* methylated amorphous SiO2 (a model of SiOCH), with 2.8 Si-CH3 and 1.4 OH per nm², dimethylbis(methylcyclopentadienyl)hafnium adsorbed, 1.45 nm² cell: r2SCAN+rVV10 (remark: one patch of a glass that a learned potential made; the slab may have a lower form) shortest distance from the molecule's H to the surface's H 1.83 Å, net Bader charge of the adsorbed molecule 0.03 e
* amorphous Al2O3 with 7.2 OH per nm², carrying the product of O-H* + RuO4 → O-RuO3(OH)*, H2 adsorbed, cell footprint 1.11 nm²: r2SCAN+rVV10 (remark: one patch of a glass that a learned potential made; the slab has a lower form) shortest distance from the molecule's H to the surface's H 2.09 Å, net Bader charge of the adsorbed molecule 0.01 e